Calculated properties

PET-OMat-S (machine-learned potential) run on Cs2PbBr4 in C2/m, No. 12 (remark: without LO-TO splitting) finished: ω_max(Γ) = 118 cm⁻¹
GAM run on CsCdP in P6_3/mmc, No. 194 finished: m_e* = 0.05 m_0
DFT-HSE06 run on Hf3Mo in Immm, No. 71, on the lattice of Ti3Mo finished: calculated bandgap = 0.0 eV
HSE12s run on SiGe in P-4m2, +1% uniaxial strain along [100] finished: calculated smallest valence-to-conduction band gap at the same k-point = 0.982 eV
DFT-PBEsol run on BaSrAg2Zn2 in P-3m1, No. 164 finished: ρ(300 K) = 20 micro-ohm cm
r2SCAN+D3(BJ)-ATM run on Ba2CdB2O6 in C2/m, No. 12 finished: ΔE_f = -2.7 eV per atom
DFT-HSE06 run on SrTaN2 in R-3m, No. 166, on the lattice of CaTaN2 finished: density of states N(E) averaged over approximately E_F ± 0.2 eV = 0.258 states/eV per atom, avg. Fermi velocity v_F = 7.120 10⁵ m/s
DFT-r2SCAN run on molybdenum diarsenide in C2/m, No. 12, +3% uniaxial strain along [001] finished: lowest zone-centre optic mode frequency (negative when imaginary) = 134.5 cm⁻¹
PET-OMat-S (machine-learned potential) run on PtCu5 in P-62m, No. 189 finished: lowest zone-centre optic mode frequency (negative when imaginary) = 96.37 cm⁻¹
PET-OMat-S (machine-learned potential) run on ilmenite lithium niobate, +0.5% biaxial strain in the (0001) plane finished: strain energy E_s = 0.486 meV/atom, average in-plane normal stress (+ tensile, − compressive) = 1.368 GPa
DFT-HSE06 run on HgAsAlSeTe3 in P1, No. 1 (remark: without LO-TO splitting) finished: ω_max(Γ) = 401 cm⁻¹
DFT-r2SCAN run on W3S8O in Cmmm, at 4 GPa finished: average volume per atom = 25 A^3/atom
PET-MAD-S 1.6 (machine-learned potential) run on KLaSTe in R3m, No. 160 finished: lowest zone-centre optic mode frequency (negative when imaginary) = 90.09 cm⁻¹, average κ_L at room temperature = 2.211 W/(m K), lattice thermal conductivity perpendicular to the c axis at room temperature = 2.717 W/(m K), c-axis κ_lat at room temperature = 1.199 W/(m K), direction-averaged lattice contribution to the thermal conductivity at room temperature with every element isotopically pure = 2.235 W/(m K)
DFT-r2SCAN run on KIBr2 in R-3m, No. 166 finished: directionally averaged hole effective mass (harmonic mean) = 1.307 m_0
SCAN run on Al5As4Sb in I-4, No. 82 finished: directionally averaged hole effective mass (harmonic mean) = 0.248 m_0
DFT-r2SCAN run on KTlPb2Cl6 in R3, No. 146, +2% biaxial strain in the (10-10) plane finished: average volume per atom = 34 A^3/atom